When IrSi (Pnma) is measured, the formation enthalpy is -128 kJ/mol (298 K). Within PET-MAD-S 1.6 (machine-learned potential), IrSi in P6₃/mmc, #194 is found to have a ΔHf of -0.6 eV/atom.

Within DFT-PBEsol, Cu₂CdSnSeTe₃ in Ama2, #40 is found to have a ΔHf of -0.2 eV/atom.

PbSiGe₂ in Amm2, #38 was studied in MS1, where its ΔHf equals 0.2 eV/atom.

InGaP₂ in P3m1, #156 was studied in MACE-MPA-0 (machine-learned potential), where its ΔHf equals -0.3 eV/atom.

As measured, SnS (Pnma) has a formation enthalpy of -100 kJ/mol (298 K). Within DFT-r2SCAN, rock-salt SnS is found to have a ΔHf of -0.4 eV/atom.

Within DFT-r2SCAN, Pb₃Au₂Zn₂P₄ in P3̄m1, #164 is found to have a ΔHf of -0.1 eV/atom.

Ca₄SbBr₅ in C2/m, #12 was studied in DFT-HSE06, where its ΔHf equals -2.0 eV/atom.

Cs₄Se₂TeS₃ in Cc, #9 (P1 order with 38% unlike pairs) was studied in DFT-r2SCAN (remark: doubtful: a label or description may not fit the structure that was computed), where its ΔHf equals -1.0 eV/atom.

RbPbCl3 in I4/mcm was studied in r2SCAN+SOC, where its ΔHf equals -1.7 eV/atom.

Within DFT-PBEsol, SrGeS2 in P4/mmm is found to have a ΔHf of -1.1 eV/atom.

CsLaPbF₆ in P31c, #159 (P3 order with 100% unlike pairs) was studied in DFT-r2SCAN, where its ΔHf equals -3.5 eV/atom.

In experiments on NiTe2 (P-3m1), the formation enthalpy is -21 kcal/mol (298 K). Within rVV10, 1T-NiTe2 in P-3m1 is found to have a ΔHf of -0.2 eV/atom.

Within DFT-HSE06, MnNi3Co in I4mm (remark: doubtful: it includes the strain energy of another functional's geometry) is found to have a ΔHf of -0.2 eV/atom.

Zr₂CoSi₂ in Immm, #71 was studied in DFT (LDA) (remark: doubtful: it includes the strain energy of another functional's geometry), where its ΔHf equals -1.0 eV/atom.

Li₃CdSc₈Ni₄ in I4/mmm, #139 was studied in DFT-r2SCAN, where its ΔHf equals -0.3 eV/atom.

Zr2Zn3Ga in Fmmm was studied in DFT-r2SCAN, where its ΔHf equals -0.5 eV/atom.

Ca₂MoO₄ in I4/mmm, #139 was studied in RPA@r2SCAN, where its ΔHf equals -2.6 eV/atom.

Within SCAN, Al₂B₄N₅P in P3m1, #156 (remark: doubtful: it includes the strain energy of another functional's geometry) is found to have a ΔHf of -0.7 eV/atom.

Mn2HgC in R-3m was studied in mBEEF (remark: doubtful: it includes the strain energy of another functional's geometry), where its ΔHf equals 0.0 eV/atom.

Within DFT-PBEsol, Zn₃PbTe₄ in Pm3̄m, #221 is found to have a ΔHf of -0.1 eV/atom.

Rb₂TlAs in Amm2, #38 was studied in DFT-r2SCAN, where its ΔHf equals -0.4 eV/atom.

Na2La2NCl5 in I4/mmm was studied in PET-OMat-S+D3(BJ) (machine-learned potential), where its ΔHf equals -1.9 eV/atom.

Within PBEsol+D3(BJ), Cs₄MgCdSn₂ in C2/m, #12 (C2/m order with 33% unlike pairs) (remark: doubtful: it includes the strain energy of another functional's geometry) is found to have a ΔHf of -0.3 eV/atom.

Within MACE-MPA-0 (machine-learned potential), InRu₂P in Cmcm, #63 (remark: doubtful: it relaxed to a cell whose proportions differ from the given one's by over 8%) is found to have a ΔHf of -0.4 eV/atom.